First-principles data

We ran rev-vdW-DF2 on acac ligand transfer from adsorbed Mo(acac)2 to the Mo(111) surface leaving adsorbed Mo(acac) (acac: acetylacetonate) (remark: this method missed its lab check; an earlier saddle may be higher) and found that its activation energy (E<sub>a</sub>) relative to the adsorbed reactant state is 0.24 eV.
We ran rev-vdW-DF2 on the reaction Ru(dmbd)(CO)3* → Ru(CO)3* + dmbd* on Ru(10-15) precovered with 11.8 H per nm² (1.69 nm² cell, dmbd: 2,3-dimethylbutadiene) (remark: this method missed its lab check on clean surfaces' barriers; an adsorbed state may be short-lived; it may split as it lands; DFT didn't follow the whole path) and found that its activation energy (E<sub>a</sub>) relative to the adsorbed reactant state is 0.71 eV.
We ran r²SCAN+rVV10//rev-vdW-DF2 on IrCl(CO)<sub>3</sub>* dissociation to Ir(CO)<sub>3</sub>* + Cl* on C<sub>2</sub>H<sub>5</sub>/Ir(111) with 3.9 C<sub>2</sub>H<sub>5</sub> species/nm² (periodic surface cell of 1.03 square nanometres) (remark: the same calculation in rev-vdW-DF2 missed its lab check on clean surfaces' barriers; the layer rearranges into a higher form than its reference, and a lower one may exist; an adsorbed state may be short-lived; it may split as it lands; the saddle has no imaginary mode on a rigid slab) and found that its activation energy (E<sub>a</sub>) relative to the adsorbed reactant state is 0.38 eV.
When the acetylacetonate complex Rh(acac)(CO)<sub>2</sub>* splitting into Rh(acac)(CO)* and CO* on Rh(211) precovered to 7.9 O per nm² (1.78 nm² cell, acac: acetylacetonate) is calculated with RPBE//rev-vdW-DF2 (remark: the surface itself rearranges; the reactant is unbound in this method, so this means little), the activation energy (E<sub>a</sub>) relative to the adsorbed reactant state is 2.09 eV.
When AlH(CH<sub>3</sub>)<sub>2</sub>* scission to Al(CH<sub>3</sub>)<sub>2</sub>* + H* on Al-terminated RuAl (100) precovered by 3.1 C5H5 (Cp) nm⁻² (periodic surface cell of 1.61 square nanometres) is calculated with r²SCAN+rVV10//rev-vdW-DF2 (remark: the same calculation in rev-vdW-DF2 missed its lab check on clean surfaces' barriers; an adsorbed state may be short-lived), the activation energy (E<sub>a</sub>) relative to the adsorbed reactant state is 0.86 eV and the reverse barrier referenced to the products adsorbed separately is 0.88 eV.